Computed values

At the r²SCAN+SOC level, the (010) Pd<sub>3</sub>La<sub>3</sub>Ge surface (space group Imm2, no. 44) (t<sub>film</sub> = 10.8 Å) shows a work function of 3.18 eV.
According to DFT (PBEsol), a film with its surfaces parallel to the (100) planes of NiPdP (≈14-Å-thick layer, indices in the ordered crystal's lattice basis) has a density of states within about 0.2 eV of the Fermi level of 0.470 states/eV per atom.
According to r²SCAN+D3(BJ)-ATM, Mg on the Na site (MgNa) in sodium carbide (space group Immm, no. 71) (site fraction 1/16) has a substitution energy of 1.10 eV.
According to DFT (r2SCAN), the (001) Nb<sub>2</sub>Y<sub>2</sub>C<sub>3</sub> surface (space group C2/m, no. 12) (t<sub>film</sub> = 10.9 Å) has a work function of 3.70 eV.
According to N12, a neutral O interstitial in SrAg5 (space group F-43m) (24-atom cell) has a density of states within about 0.4 eV of the Fermi level of 0.348 states/eV per atom.
At the r²SCAN+SOC level, the (100) surface of Hf2Au3 (space group P4/nmm) (3.5 Å film) shows a density of states within about 0.2 eV of the Fermi level of 0.755 states/eV per atom.
According to DFT (r2SCAN), the (11-20) Al<sub>3</sub>Cu<sub>2</sub>Ta<sub>3</sub> surface (space group P3m1, no. 156) (t<sub>film</sub> = 8.7 Å) has a work function of 4.35 eV.
At the DFT (PBEsol) level, Mn on the Cu site (MnCu) (next to 6 Cu and 6 Ir) in Cu<sub>4</sub>PtIr<sub>3</sub> (space group C2/m, no. 12) (site fraction 1/16) shows a substitution energy of -0.79 eV.